[PBE] Co3NiSi8 in C2/m, No. 12, (100) in-plane biaxial strain of +1.6%: near-Fermi-level density of states (DOS, window half-width ≈ 0.4 eV) = 0.291 states/eV per atom, average in-plane stress (tensile positive) = 4.948 GPa